compound, space group, system, method, remark, result
Al0.25Ga0.75N/Si3N4 heterostructure formed on the polar surfaces of Al0.25Ga0.75N, -, "N atom (bonded to 2 H at 1.03 to 1.04 Å, 1 Si at 1.79 Å and 1 Ga at 1.99 Å; bonded to the added H; 1.2 Å into the amorphous Si3N4 from the interface at the metal face (0001) of Al0.25Ga0.75N) at interstitial H (charge +1; 1.8 Å into the amorphous Si3N4 from the interface at the metal face (0001) of Al0.25Ga0.75N) in a stack", HSE06 ΔSCF, atoms' shifts narrowly missed their lab check; one small model of the interface; includes a wider rearrangement of the stack; a bond of the stack has broken; includes this model's interface dipole; not converged with the cell's size, core-level N 1s binding-energy shift (relative to the mean line inside the Al0.25Ga0.75N without the defect) 1.72 eV
GaAs, -, "rhodium on the gallium site (Rh_Ga), charge-state-specific ground-state geometry", DD-r2SCAN, -, "relaxation volume (charge +1, Fermi level at the valence band top) -2.3 Å³; relaxation volume (charge +1, Fermi level at the conduction band bottom) 15.9 Å³; slope of the formation energy with tensile biaxial strain in the (001) plane (charge +1, Fermi level at the valence band top, minimum over orientations) -22 meV/%; slope of the formation energy with tensile biaxial strain in the (001) plane (charge +1, Fermi level at the valence band top, maximum over orientations) 30 meV/%; slope of the formation energy with tensile strain under uniaxial stress along [110] (charge +1, Fermi level at the valence band top, minimum over orientations) -46 meV/%; slope of the formation energy with tensile strain under uniaxial stress along [110] (charge +1, Fermi level at the valence band top, maximum over orientations) 25 meV/%"
Si28B6P4O75 model of BPSG with three B and two P for every 14 Si, -, "reaction Si-O + HCl → Si-Cl + H-O of one molecule with one Si-O bond, one bond selected for low E_TS, r = 1.61 Å, CN(attacked Si) = 4 O, CN(leaving O) = 2 Si, θ(Si–O–Si) = 140°", r2SCAN on r2SCAN+rVV10 geometries, not checked against measurements; the glass is a bond-switching model, energy of the molecule beside the bond before it reacts (relative to the free gas and the empty glass) 0.30 eV
unpassivated (001) face of β-Mo2N, -, "ordered monolayer of the thiol C4H10S (R-SH → RS* + ½ H2, R = butyl), coverage 3.69 molecules nm⁻², 2 per surface cell", BEEF-vdW on rev-vdW-DF2 geometries, not checked against measurements; r2SCAN+rVV10's magnetism here may be an artefact, work function of the uncoated surface 4.06 eV
TiSi2, Fddd, iridium on the silicon site (Ir_Si), DFT (r2SCAN), not checked against measurements, solution energy (against bulk Ir and bulk Si) 0.88 eV
gaseous MgCp(iPr), -, name: (cyclopentadienyl)(isopropyl)magnesium, CCSD(T)//ωB97X-D3(BJ), not checked against measurements; the ion is at best metastable, adiabatic electron affinity -0.01 eV; anion vertical detachment energy 0.45 eV
amorphous In-Ga-Zn oxide (In:Ga:Zn = 1:3:6), -, "H atom (neighbours Zn at 1.63 Å (which has 3 O), Zn at 1.70 Å (3 O); nearest O at 2.79 and 2.89 Å) at an O vacancy holding one H (charge 0; as H on metal; the missing O was bonded to 4 Zn; nearest metals Zn at 1.8 Å, Zn at 2.2 Å, Zn at 2.8 Å, Zn at 2.9 Å and In at 3.4 Å)", HSE06 on r2SCAN geometries, not checked against measurements; a learned potential made the glass; it may ionize in a larger cell; this form is never the stable one in HSE06, isotropic ¹H hyperfine coupling 11.9 MHz; principal ¹H hyperfine value (smallest in size) 9.8 MHz; principal ¹H hyperfine value (middle in size) 10.0 MHz; principal ¹H hyperfine value (largest in size) 15.7 MHz
Co2Si, Pnma, "randomly placed Si vacancies, 12.0 per 100 lattice sites, or 36% of the Si sites, begun with parallel moments", DFT (PBEsol), "the lattice partly rebuilt itself on relaxing; a cell changed shape, which a film might not allow; not fully relaxed", shortest distance from Si to the nearest Si 2.44 Å; shortest distance from Si to the nearest Co 2.15 Å; shortest distance from Co to the nearest Co 2.21 Å
"zb-GaN:Be,Hf with Be on 16.7% and Hf on 16.7% of cation sites", -, "fully relaxed, single Ga32Be8Hf8N48 SQS", r2SCAN+rVV10, -, effective coordination number of Ga 4.0; mean bond length of Ga 1.949 Å; effective coordination number of Hf 4.0; mean bond length of Hf 2.034 Å; effective coordination number of Be 3.8; mean bond length of Be 1.818 Å
Zn2SnO4, P4122, "Ba on Sn's site, with the pure elements as reservoirs", r2SCAN with HSE06 band edges, not converged with the cell's size; not checked against measurements, formation energy with Fermi level in mid gap 3.62 eV; most stable charge with Fermi level in mid gap -1 e
thermal ALD of W on W(110) using W(CO)6 and HCOOH, -, "doses: 10 Pa for 2 s then 100 Pa for 10 s, with 5 s purges", a mean-field microkinetic model on RPBE//rev-vdW-DF2 (worse than guessing on published processes), "this model missed its lab check; the model has no sink for the precursor's carbon, so any that stays limits growth; saturation is unsure, as dense layers rebuild the surface; no growth of W, with solid W17O47 favoured; that may be false, as this functional puts deposition too far uphill", net W growth per cycle (100 °C) 0.00 atoms/nm²; net W growth per cycle (200 °C) 0.00 atoms/nm²; net W growth per cycle (300 °C) 0.00 atoms/nm²; net W growth per cycle (400 °C) 0.00 atoms/nm²
the transition state of the gas-phase protolysis Hf(CH3O)Cl3 + CH3OH → Hf(CH3O)2Cl2 + HCl, -, singlet path, ωB97X-D3(BJ), -, H-Cl distance (forming bond) 1.37 Å; H-Cl Mayer bond order (forming bond) 0.76
clean Rh(111) surface, -, "S atom (bonded to H and C, and to 2 Rh of the surface) of intact adsorbed MeSH, at a coverage of 1.01/nm²", r2SCAN+rVV10, "at best metastable, as a reacted form is lower", bond length S-H 1.36 Å; bond length S-C 1.82 Å; bond length S-Rh (to the surface) 2.24 Å; height above the adsorbate-free surface's top heavy atom 1.9 Å
an O vacancy near the interface of amorphous La2O3 on amorphous SiO2, -, "6.1 Å into the amorphous La2O3 from interface 1, at a site bonded to 4 La", DFT (r2SCAN), one site in one model; a metastable level in HSE06; the glass itself may hold the carrier; includes a wider rearrangement of the stack; not converged with the cell's size; the same calculation in HSE06 missed its lab check, transition level above valence band of amorphous La2O3 (+1/-1) 3.20 eV
Al, Fm-3m, "randomly distributed F_Al substitutional defects, c = 5.8/100 per lattice site", DFT (PBEsol), many defects may have changed form on relaxing, "root-mean-square displacement of the atoms from their lattice sites 0.39 Å; largest principal strain against the perfect crystal at equal volume (in any cell, uncertain by up to 2 points) 1.1 %"
diamond-cubic Ge, Fd-3m, "vacancy of Ge next to interstitial H, in its lowest form at each charge", hybrid DFT (HSE06), -, "change in formation energy at a hydrostatic volume change of -1.5% (charge -2, Fermi level at the valence band top) -75 meV; change in formation energy at a hydrostatic volume change of +1.5% (charge -2, Fermi level at the valence band top) 58 meV; change in formation energy at -2% biaxial strain in the (001) plane in the most favourable orientation (charge -2, Fermi level at the valence band top) -470 meV; change in formation energy at +2% biaxial strain in the (001) plane in the most favourable orientation (charge -2, Fermi level at the valence band top) -359 meV; change in formation energy at -1% strain under uniaxial stress along [110] in the most favourable orientation (charge -2, Fermi level at the valence band top) -244 meV; change in formation energy at +1% strain under uniaxial stress along [110] in the most favourable orientation (charge -2, Fermi level at the valence band top) -92 meV"
a-In-Ga-O (cation ratio In:Ga = 1:1), -, O atom (of those within 4 Å) whose 1s level changes most at an O vacancy (charge 0), r2SCAN with half a core hole, such values missed their lab check; a learned potential made the glass; some sites may ionize in a larger cell; some sites aren't minima in HSE06; some sites include a lasting rearrangement of the glass, "onset of the O K-edge absorption (where the cross-section reaches 0.25 Mb, with 1 eV broadening, calibrated to ZnO's measured peak, mean over the 3 sites where it's bonded to 2 In and 2 Ga) 531.32 eV; onset of the O K-edge absorption (where the cross-section reaches 0.25 Mb, with 1 eV broadening, calibrated to ZnO's measured peak, mean over the 3 sites where it's bonded to 3 In) 531.20 eV; onset of the O K-edge absorption (where the cross-section reaches 0.25 Mb, with 1 eV broadening, calibrated to ZnO's measured peak, mean over the 3 sites where it's bonded to 3 In and 1 Ga) 531.39 eV; onset of the O K-edge absorption (where the cross-section reaches 0.25 Mb, with 1 eV broadening, calibrated to ZnO's measured peak, mean over the 5 sites where it's bonded to 1 In and 2 Ga) 532.07 eV; centroid of the O K-edge absorption (over 528 to 548 eV, with 1 eV broadening, calibrated to ZnO's measured peak, mean over 32 sites) 538.71 eV; centroid of the O K-edge absorption (over 528 to 548 eV, with 1 eV broadening, calibrated to ZnO's measured peak, lowest of 32 sites) 538.01 eV"
Ga3AlP4, P-43m, "interstitial C, an ordered alloy", DD-RSH-CAM, a lower state may be missing; this method missed its lab check on levels, emission width at 300 K (hole capture at charge -1) 0.37 eV
2H-WSe2 (P63/mmc) with Br on 2.08% of the Se sites (6.7×10²⁰ cm⁻³), -, "bulk layered crystal, periodic array of neutral dopants, at the undoped r2SCAN+rVV10 lattice, no spin-orbit coupling", r2SCAN on r2SCAN+rVV10 geometries, the same calculation in HSE06 missed its lab check, calculated change in the band gap on doping (between the host-like band edges) -0.046 eV
clean Cu(111) surface, -, "O atom (bonded to 3 Cu of the surface; one of 2 alike) of the adsorbed product of the step O2 → O* + O* (O2 dissociates at its O-O bond), at a coverage of 1.14/nm²", PBEsol ΔSCF on r2SCAN+rVV10 geometries, the product may have lower forms, "core-level O 1s binding energy (from the Fermi level, calibrated to one measured line) 529.33 eV"
rocksalt PbSe, -, "potassium on the lead site (K_Pb), under the most favourable growth conditions for the dopant, Δμ_K = -1.97 eV and Δμ_Pb = -1.05 eV relative to the elemental phases", r2SCAN+rVV10 with HSE06 band edges + a hydrogenic model with r2SCAN's band mass, not checked against measurements, formation energy with Fermi level at valence band top (charge 0) -0.04 eV
pristine anatase TiO2(101), -, "C atom (in C8H24N4Ta; bonded to 3 H and N; C-N 1.47 Å; one of 6 alike) of the adsorbed product of the step Ta(NMe2)5 → Ta(NMe2)4* + NMe2*, at a coverage of 0.86/nm²", r2SCAN+rVV10, the product may have lower forms, shortest bond length C-H 1.09 Å; longest bond length C-H 1.10 Å; height above the adsorbate-free surface's top heavy atom 1.9 Å
single copper adatom at a close-packed step of Pd(100), -, -, transition-state theory on RPBE with PBEsol's prefactor, "the same calculation in r2SCAN+rVV10 missed its lab check on barriers; the slab's magnetism may be an artefact; the prefactor is assumed, and may be tenfold off", rate per path of descending the step by exchange (25 °C) 20 s⁻¹; rate per path of descending the step by exchange (100 °C) 3700 s⁻¹; rate per path of descending the step by exchange (250 °C) 1.4e+06 s⁻¹; rate per path of descending the step by exchange (400 °C) 3.8e+07 s⁻¹
Si2Cl6* scission to SiCl2SiCl3* + Cl* on Si-terminated CoSi2 (111) precovered by 8.1 Cl nm⁻², -, slab cell with a surface area of 1.12 nm², harmonic transition-state theory on optB88-vdW//rev-vdW-DF2, "the same calculation in rev-vdW-DF2 missed its lab check on clean surfaces' barriers; the surface itself rearranges; the saddle has no imaginary mode on a rigid slab; the layer rearranges into a higher form than its reference, and a lower one may exist; the saddle is mainly another motion than the bond's breaking; may be too fast, as any rise to the separated fragments isn't counted", log10 of the forward rate constant in s⁻¹ (200 °C) -27.7; log10 of the forward rate constant in s⁻¹ (300 °C) -20.9; log10 of the forward rate constant in s⁻¹ (400 °C) -16.0